Compound	Space group	Theory	Remark	Heat of formation [eV atom⁻¹]
Ni₄Pt₂Pd	C2/m, monoclinic	LDA	doubtful: it includes the strain energy of another functional's geometry	0.02
Fe₂ZrGe	Fm3̄m, cubic	vdW-DF	-	-0.19
Hf2TaMoGe2	Pmc21	PET-OMat-S (machine-learned potential)	-	-0.58
InCu₂AgNi₂	P3m1, trigonal	LDA	doubtful: it includes the strain energy of another functional's geometry	0.04